Calculated properties

formula  symmetry  system  method  remark  result
CoSi2 (cobalt disilicide)  Fm-3m  randomly placed interstitial C atoms, 12.1 per 100 lattice sites, begun on the site that a DFT search chose, begun with parallel moments  PBEsol  the interstitials may not be on their most stable site; many defects may have changed form on relaxing; some light atoms bonded to each other; not fully relaxed  rough share of the projected density of states at the Fermi level (on Co) 71 %; rough share of the projected density of states at the Fermi level (on Si) 20 %; rough share of the projected density of states at the Fermi level (on C) 8 %
W  Im-3m  randomly placed Hf atoms on W sites, 3.0 per 100 lattice sites  r²SCAN on PBEsol geometries  -  rough share of the projected density of states at the Fermi level (on W) 97 %; rough share of the projected density of states at the Fermi level (on Hf) 3 %
NiAl (nickel monoaluminide)  Pm-3m  randomly placed Hf atoms on Al sites, 11.8 defects per 100 lattice sites, i.e. 24% of the Al sublattice  r²SCAN on PBEsol geometries  not fully relaxed  rough share of the projected density of states at the Fermi level (on Ni) 79 %; rough share of the projected density of states at the Fermi level (on Al) 5 %; rough share of the projected density of states at the Fermi level (on Hf) 16 %
NiSi2 (nickel disilicide)  Fm-3m  randomly placed Cl atoms on Si sites, 12.1 defects per 100 lattice sites, i.e. 18% of the Si sublattice  r²SCAN on PBEsol geometries  the lattice partly rebuilt itself on relaxing; a cell changed shape, which a film might not allow  rough share of the projected density of states at the Fermi level (on Ni) 67 %; rough share of the projected density of states at the Fermi level (on Si) 27 %; rough share of the projected density of states at the Fermi level (on Cl) 6 %